Simulation summary

## Ag/InAs(110) (single adatom, bare surface)
r2SCAN+rVV10 results
shortest interatomic distance to As at the top of the lowest hopping barrier: 2.67 angstrom
height above the topmost atom of the clean surface at the saddle point of the lowest-barrier hop: 0.25 angstrom
Bader charge at the transition state of the lowest-barrier hop: 0.00 e
magnitude of the adatom's Hirshfeld spin moment at the transition state of the lowest-barrier hop: 0.23 μB